Crystal	Space group	Method	Remark	Energy of formation [eV/atom]	experimental value
ScAgS2	#5	r²SCAN	-	-1.44	-
Fr2SeS2	#36	r²SCAN	-	-0.95	-
KNaLi2Be4P4	C2/m	PET-OMAD-S+D3(BJ) (machine-learned potential)	-	-0.49	-
Ti6HfNb2In3	Cmmm	HSE	-	-0.13	-
LaScAs	P4/nmm	HSE	-	-1.17	-
Zr4TiZn	P4/mmm	r2SCAN+SOC	-	-0.05	-
TaVB4	P6/mmm	LDA	-	-0.76	-
AlGaTe5	I-4	HSE	-	-0.36	-
Cu2SiS2Te	#44	revTPSS	doubtful: it includes the strain energy of another functional's geometry	-0.22	-
Sn2C	Fm-3m	MS2	-	1.37	-
LaAlTe2	Pm	PET-OMat-S (machine-learned potential)	-	-1.07	-
RuGe2	#140	HSE	-	-0.21	-
zinc-blende CdSe	-	PET-OMat-S (machine-learned potential)	-	-0.63	CdSe (α (hexagonal), P63mc): formation enthalpy -136 kJ/mol, or -0.705 eV/atom (298 K)
BaPtSn2Si	I4mm	HSE	-	-0.70	-
Ti4MoIr3	#139	LDA	doubtful: it includes the strain energy of another functional's geometry	-0.82	-
Ta3WCo2	#42	r2SCAN+rVV10	-	-0.13	-
Ga2Al5As7	#160	GGA-PBEsol	-	-0.40	-
Hf2Zr2O	#123	LAK	-	-1.14	-
Ta2W2Re	#107	GGA-PBEsol	-	-0.18	-
TaS	P63/mmc	GGA-PBEsol	-	-0.88	-
BaSr2Te3	#164	GGA-PBEsol	-	-1.75	-
ScRbO2	#194	r2SCAN+D3(BJ)-ATM	-	-2.70	-
ZrMo3CN	#44	vdW-DF-cx	doubtful: it includes the strain energy of another functional's geometry	-0.55	-
Ga2AlP3	#21	PBEsol+D3	doubtful: it includes the strain energy of another functional's geometry	-0.46	-
Ca2AuZn2	#71	HSE	-	-0.43	-
ZrInSi2	#123	LDA	-	-0.15	-
Co2NiSn2	#160	AM05	doubtful: it includes the strain energy of another functional's geometry	0.07	-
Mg3ZnCd	#44	PET-OMat-S (machine-learned potential)	-	-0.04	-
A15 V3Ge	Pm-3n	r²SCAN	-	-0.38	formation enthalpy -141.2 kJ/mol (cubic, 298 K)
MgZn2In2Se6	#1	PBEsol+D3	-	-0.68	-
LiCuGa2O4	#187	HSE	-	-1.65	-
InPOTeSe2	#1	r²SCAN	-	-0.67	-